## fcc cobalt metal(111) surface, 4.0 Å film
DFT (PBE) results
remark: doubtful
density of states within about 0.2 eV of the Fermi level: 3.085 states/eV per atom

## MoPtNi [Imm2, #44]
r2SCAN meta-GGA results
remark: doubtful: it includes the strain energy of another functional's geometry
formation energy: -0.23 eV/atom

## CdCl2 [R-3m], sheet, 3 layers
r2SCAN+D4 results
cleavage energy: 0.16 J/m2

## SiGe [P-3m1, #164], neutral V_Ge (next to 1 Ge and 3 Si), under -1.2% of biaxial strain in the (0001) plane, 32-atom cell, Si-rich
DFT (PBEsol) results
formation energy: 2.78 eV